Computed values

## hexagonal Ti$_{2}$Co$_{2}$GeSi (space group P$\bar{6}$)
r²SCAN results
lattice constant a: 6.044 Å
lattice constant c: 7.450 Å
density: 6.643 g/cm³
mean distance to the nearest neighbour: 2.405 Å
shortest distance from Ti to its first shell of neighbours: 2.560 Å
longest distance from Ti to its first shell of neighbours: 3.156 Å

## monoclinic Cd$_{3}$ZnSe$_{4}$ (space group Pm), under 8 GPa
PBEsol results
lattice constant a: 6.697 Å
lattice constant b: 4.031 Å
lattice constant c: 7.059 Å
density: 6.260 g/cm³
mean distance to the nearest neighbour: 2.449 Å
shortest distance from Zn to its first shell of neighbours: 2.357 Å

## chalcopyrite silver gallium telluride
PBEsol results
lattice constant a: 6.270 Å
lattice constant c: 12.14 Å
density: 6.022 g/cm³
mean distance to the nearest neighbour: 2.663 Å
observed: a = 6.29 Å (chalcopyrite, X-ray diffraction), density 6.05 g/cm³ (chalcopyrite, X-ray)

## tetragonal Mn$_{2}$FeCo (space group P4mm)
PBE results
lattice constant a: 2.814 Å
lattice constant c: 5.779 Å
density: 8.151 g/cm³
mean distance to the nearest neighbour: 2.441 Å
shortest distance from Mn to its first shell of neighbours: 2.447 Å
longest distance from Mn to its first shell of neighbours: 2.488 Å